- zinc-blende GaSb, Ru atom occupying a Ga lattice site: r2SCAN+rVV10 distance from the Ru atom to its nearest neighbour, Sb (charge +1) 2.56 Å, displacement of the Ru atom from the lattice site (charge +1) 0.12 Å, distance from the Ru atom to its nearest neighbour, Sb (charge 0) 2.55 Å, displacement of the Ru atom from the lattice site (charge 0) 0.03 Å, distance from the Ru atom to its nearest neighbour, Sb (charge -1) 2.52 Å, displacement of the Ru atom from the lattice site (charge -1) 0.25 Å